compound	space group	system	theory	remark	result
aqueous cleavage of the Ti-N bond of Ti(NH2)3-NHTi(NH2)3 (a cluster model of a nitrogen-rich nitride of Ti) by HO2⁻ (keeping its O-O bond)	-	3 further explicit waters, etchant at 1 mol/L, a path on which the metal first binds the new group	ωB97M-V/SMD//B3LYP-D4	this method missed its lab check; the metal has fewer neighbors than in many solids, so may react far more easily than its film; the metal may hold too few waters; ωB97M-V's barriers on metals are below measured ones; forms with a further bridge, which can be much lower, were left out	Δ‡G at 25 °C (greatest increase from the reactants or any preceding local minimum) 45.9 kJ mol⁻¹; log10 of the Eyring rate constant per bond (s⁻¹) at 25 °C and 1 M etchant 4.8
bare Ge(100) in the p(2×2) buckled-dimer reconstruction	-	C atom (bonded to H and 2 C; one of 2 alike) of intact adsorbed thiophene, coverage 0.78 per nm²	HSE06 ΔSCF on r2SCAN+rVV10 geometries	its lab check passed, but had no case like this; less sure, as electrons probably drifted into a level that the hole pulls down	BE(C 1s) relative to E_vac of the surface prior to adsorption (single-line experimental calibration) 288.98 eV
bilayer of GaSe-type GaInS2 (S-Ga-In-S from the bottom) on HfSe2 in AbC CbbC stacking	-	sites lettered from the bottom, anions in capitals, strained to a common lattice	LDA	not checked against measurements	energy relative to AbC AccA stacking 69.58 meV per unit cell; van der Waals gap (distance between facing atomic planes) 3.598 Å; potential step (top vacuum minus bottom vacuum) -209.8 mV
ferroelectric o-phase (Pca21) Hf0.5Zr0.5O2 (111) layer between two grounded Ru (0001) contacts	-	6 cation planes thick, ordered alloy, hcp Ru strained to fit the film, abrupt single-domain model, polarization counted from cubic fluorite, with Mo in place of all the outermost cations and 1 O added for each outermost cation at its top interface	TASK on r2SCAN+rVV10 geometries	not checked against measurements; rough, as the potential in the film isn't linear	difference in average electron barrier height of the two interfaces (polarization up minus down) -0.14 eV
a-As2Se3	-	one N2 molecule, at one cell's bottleneck, centred 2.44 Å from the nearest atom of the undisturbed glass, closest contact N to Se 2.86 Å, at the transition state	r2SCAN+rVV10	a learned potential made the glass; the top is approximate, as no saddle converged	overall charge on the molecule by Bader partitioning -0.09 e; internuclear distance of the molecule's bond 1.116 Å; max. atomic displ. (host atoms) 0.99 Å; energy cost of deforming the glass 0.46 eV
polar orthorhombic ZrO2	-	point defect Mo_Zr	HSE06	less sure for a partly filled d or f shell; a charge may not be stable; the host's gap may be too narrow	(+2/+1) defect level above the top of the valence band 2.35 eV; (+2/+1) defect level below the bottom of the conduction band 3.18 eV; (+1/0) defect level above the top of the valence band 2.59 eV; donor ionization energy (+1/0) 2.94 eV
interstitial H defect in the near-interface region of an amorphous SiO2/monolayer MoS2 stack	-	0.4 Å into the monolayer MoS2 from interface 1, bonded to 1 O at charge +1, bonded to 1 H at charge -1	HSE06+D3(BJ)	one site in one model; a metastable level; includes a wider rearrangement of the stack; its depth differs with its charge; this method missed its lab check	E(+1/0) − Ev, 1L-MoS2 1.82 eV; (+1/0) defect level below EC of 1L MoS2 0.30 eV; +1/0 trap level above the valence band edge of amorphous SiO2 4.52 eV; trap level (+1/0) below EC of a-SiO2 2.95 eV
an extra Sr atom in amorphous sp²-bonded BN	-	Fermi level at mid-gap	DD-PBE0 on r2SCAN geometries	not checked against measurements; the glass is a bond-switching model	stable charge state q 2 e
BaF2(s)	Fm-3m	etch reaction BaF2(s) + TMEDA(g) → BaF2(TMEDA)(g) (TMEDA = tetramethylethylenediamine)	rev-vdW-DF2//r2SCAN+rVV10	only r2SCAN+rVV10 has a lab check's verdict	total reaction energy per atom removed 2.54 eV
Ta2C	P-3m1	Ti migration by the vacancy mechanism, on Ta's site, paired with a vacancy of Ta	RPBE on r2SCAN geometries	not checked against measurements; activation energies built on it missed their lab check	barrier to migration parallel to the (001) plane 3.26 eV; upper limit on the migration energy for diffusion in all three dimensions 5.71 eV; E_saddle,max (solute hops) − E_min (solute–vacancy pair) 2.47 eV
α-quartz GeO2	#152	point defect Ag_i	HSE06	-	dNN(Ag–O) at q = +2 2.05 Å; dNN(Ag–O) at q = +1 2.20 Å; dNN(Ag–O) at q = 0 2.22 Å
gas-phase protolysis Ru(acac)3 + HCl → Ru(acac)2Cl + Hacac	-	Hacac: acetylacetone (enol), acac: acetylacetonate	PBE0-D3(BJ)//ωB97X-D3(BJ)	the same calculation in ωB97M-V missed its lab check on activation energies	enthalpy of activation at 298 K (doublet pathway, from separated reactants) 74.2 kJ mol⁻¹
interstitial oxygen near the interface between amorphous Al2O3 and the underlying amorphous SiO2	-	5.5 Å into the amorphous SiO2 from interface 1, bonded to 2 Si at charge +1, bonded to 2 Si at charge -2	HSE06	one site in one model; the defect moves or rebonds away from this site	total spin magnetization in charge state 0 0.00 μ_B; d(O–Si), shortest bond of the O atom, q = 0 1.594 Å; IAO charge of the O atom, charge state 0 -0.92 e
formation of MoF4* and HF* from MoF5* and H* on the (001) facet of β-Mo2N terminated by both molybdenum and nitrogen	-	-	rev-vdW-DF2	this method missed its lab check; the path's real top is probably higher; only an estimate, as no saddle converged	reaction barrier referenced to the separately adsorbed reactants 1.64 eV
carbon substituted on an Si site at the coincidence interface of tetragonal MoSi2(110) with O-terminated low (α) quartz SiO2(0001)	-	substituting on the most compressed Si site, one solute atom per 1.59 nm², matched at 9:7 surface cells, rotated by 19°, SiO2 strained by 4.4% and 4%	r2SCAN	not checked against measurements; an idealized interface, with no sites tried inside the SiO2; the partner has distorted	E_seg vs. substitutional solute in bulk MoSi2 (E_seg < 0: segregation favored) 0.65 eV
gaseous Li(allyl)	-	name: (allyl)lithium	G0W0@ωB97X-D3(BJ)//ωB97X-D3(BJ)	not checked against measurements	ionization energy of occupied level 8, counted from the highest, degenerate levels grouped 20.7 eV; ionization energy of occupied level 9, counted from the highest, degenerate levels grouped 24.3 eV
cubic Y2O3	-	Al_Y-Hf_Y, charge 0, spin 1/2, on the Y site with 6 O at a mean 2.28 Å and the Y site with 6 O at a mean 2.28 Å, about C1 symmetry, nucleus: Al with 4 O at 1.81 to 1.88 Å, part of the defect, 3.37 Å from the atom with the most spin	r2SCAN on HSE06 geometries	the isotropic part lacks core polarization	a_iso(²⁷Al) 15.3 MHz; ²⁷Al anisotropic hyperfine constant b (A∥ = a + 2b) 0.39 MHz
dissociation of adsorbed SiH2I2 into adsorbed SiHI2 and H on the Cl-covered, Si-terminated TaSi2(10-12) surface (9.2 Cl nm⁻²)	-	1.53 nm² cell	harmonic transition-state theory on rev-vdW-DF2	this method missed its lab check on clean surfaces' barriers; the surface itself rearranges; the layer rearranges into a lower form than its reference; it may split as it lands; the layer has a lower arrangement that the search missed; counts from the reactant's rearranged layer; the top may be too high, as its layer is in a higher form than the reactant's; may include a further rebuilding of the surface; the layer is metastable	log₁₀ of the forward rate constant kf (s⁻¹) at 200 °C -7.4; log₁₀ of the forward rate constant kf (s⁻¹) at 300 °C -3.9; log₁₀ of the forward rate constant kf (s⁻¹) at 400 °C -1.4
germanium interstitial in amorphous SiOCN with 11% hydrogen	-	charge +1, Fermi level at mid-gap, mean over cells' lowest sites	r2SCAN	not checked against measurements; the glass is a bond-switching model	solution energy relative to bulk Ge 2.79 eV; dissolution energy with respect to a free Ge atom -1.08 eV
Ga7AlAs8	#216	point defect C_Al, an ordered alloy, in the growth that favours it most, with chemical potentials relative to the elements of 0 eV for C and -1.25 eV for Al	r2SCAN with HSE06 band edges	the defect may not keep this charge in a larger cell; not checked against measurements	ΔEf(q = -2) with the Fermi energy at the VBM 7.50 eV
strained Si(001)-2x1:Cl (−3.0% in-plane, negative for compression)	-	reaction Sn (second layer) + Si (top layer) → Sn (top layer) + Si (second layer) (direct exchange between the top two layers; the two bonded atoms swap places directly, with no adatom or vacancy to help), 2.22 nm² cell	HSE06-D3(BJ)//r2SCAN+rVV10	not checked against measurements	activation energy (largest minimum-to-saddle rise) 2.71 eV; Ea,rev (largest minimum-to-saddle rise) 2.79 eV
substrate-free HfO2 film 6 cation layers thick, cut parallel to the (001) plane of the monoclinic P21/c crystal	-	2×1 cell, bare, doped with 1 Zr for Hf per 53 Å² cell, dopants in the middle layers	one-shot HSE06 on r2SCAN+rVV10 orbitals and geometries	not checked against measurements; the k-mesh can miss a band edge	ionisation energy I (mean of top and bottom faces) 8.16 eV; mean of the top- and bottom-surface EAs 2.79 eV; calculated bandgap (counting any surface states) 5.38 eV
uncovered GaN (10-10) crystal face	-	etch step PF3(g) → F (on 1 Ga) + PF2 (on 1 Ga and 1 N), with the surface's Ga-N formed, and Ga-N parted (PF3 breaking its P-F bond), 0.99 nm² cell	r2SCAN+rVV10	not checked against measurements; the path starts from an adduct; the saddle covers only a later part of the step; the saddle covers only part of the step	Ea,rev 1.43 eV
low quartz (SiO2)	-	P_Si-Sn_Si, charge 0, spin 1/2, about C1 symmetry	DD-PBE0 on HSE06 geometries	-	N↑ − N↓ summed over all O atoms 0.49 electrons; N↑ − N↓ summed over all P atoms 0.00 electrons; N↑ − N↓ summed over all Si atoms 0.01 electrons; N↑ − N↓ summed over all Sn atoms 0.49 electrons
adsorbate-free Mo(110)	-	band of the symmetric Mo-C stretch of CH3 bonded to three Mo (one mode per cell) at the reacting site after the step OMe* → O* + CH3* (earlier: OMe is adsorbed alone), 1.1 nm² cell	r2SCAN+rVV10	such values missed their lab check in r2SCAN+rVV10; the product may have lower forms	wave number (harmonic) 417 1/cm
pristine (110) surface of rutile SnO2	-	ordered monolayer of the sulfonic acid C10H5F17O3S (R-SO3H → RSO3* + H*, R = 1H,1H,2H,2H-perfluorodecyl, H* on a surface anion)	rev-vdW-DF2	not checked against measurements; sensitive to the slab's thickness; a small difference, which magnifies errors	grafting energy per additional molecule between grafting densities of 1.86 and 2.33 nm⁻² (negative = favourable) -3.8 eV; grafting energy per additional molecule between grafting densities of 2.33 and 3.11 nm⁻² (negative = favourable) -1.7 eV
elementary step SiHCl3* → SiCl3* + H* on NiSi(111) (Ni/Si termination) precovered with 1.9 ethylcyclopentadienyl (EtCp) per nm²	-	1.54 nm² cell	rev-vdW-DF2	this method missed its lab check on clean surfaces' barriers; the saddle is mainly another motion than the bond's breaking	activation energy from the adsorbed reactant 0.30 eV
adsorbate-free Cu(111)	-	Sn atom (in C6H18N3Sn; bonded to 3 N, and to 3 Cu of the surface) of reacted Sn(NMe2)4 (split into C6H18N3Sn (on Cu) and C2H6N (on Cu)), coverage 0.67 per nm²	PBEsol ΔSCF on r2SCAN+rVV10 geometries	not checked against measurements; other products may be lower	core-level Sn 3d5/2 binding-energy shift (relative to Sn bonded to 4 N in gaseous Sn(NMe2)4, after adding the adsorbate-free surface's work function) -1.09 eV
the reaction IrH(PF3)4* → Ir(PF3)4* + H* on Ir(111) precovered with 5.0 O per nm²	-	1.61 nm² cell	r2SCAN+rVV10//rev-vdW-DF2	the same calculation in rev-vdW-DF2 missed its lab check on clean surfaces' barriers; any barrier to entering the layer is left out; the saddle is mainly another motion than the bond's breaking	energy of the activated complex relative to the reactant in the gas phase -0.92 eV
interstitial H near the interface of HfO2/SiO2 on Si0.5Ge0.5(001) strained to Si	-	0.6 Å into the amorphous SiO2 from interface 1, the upper (001) face of Si0.5Ge0.5 against SiO2, bonded to 1 Ge + 1 Si at charge +1, bonded to 1 Si at charge -1	TASK	one site in one model; its rebonding leaves an atom further out short of a bond; the same calculation in HSE06 missed its lab check	thermodynamic charge-state transition energy (0/-1) from the valence band top of Si0.5Ge0.5 0.29 eV
Al3Hf	#139	freestanding NW (wire axis ∥ [100], D = 0.62 nm), D022 structure, 7 atoms per repeat, as Al5Hf2	r2SCAN	this method missed its lab check on elements' work functions; magnetic here, unlike the bulk, perhaps spuriously	work function 3.67 eV
bond scission step c-[C(CH3)(SiI)CHCHCHCH]* → c-[C(CH3)(Si)CHCHCHCH]* + I* on the Sc/Si termination of ScSi(010) (lattice constants c < a < b)	-	-	rev-vdW-DF2	-	Si–I distance in the transition state, breaking bond 3.06 Å; abs(ν_imag) at the TS, rigid slab 26 1/cm; net QTAIM charge on the adsorbate in the transition state -1.84 e; zero-point vibrational energy correction to the forward reaction barrier -0.01 eV